{"formula": "MoW4TaAs6", "sg": "P3m1, #156", "xc": "r2SCAN meta-GGA", "average volume per atom [Å^3/atom]": 17.7}